Computed values

SnSi5P6 (Cm) by SevenNet-0 (machine-learned potential) (remark: doubtful: it includes the strain energy of another functional's geometry) -> energy of mixing ΔE_mix (reference states: SnP and SiP, both in space group R3m) 29.93 meV/atom
SnSi2P3 (P1) by HISS (remark: doubtful: it includes the strain energy of another functional's geometry) -> energy of mixing ΔE_mix (reference states: SnP and SiP, both in space group R3m) 22.73 meV/atom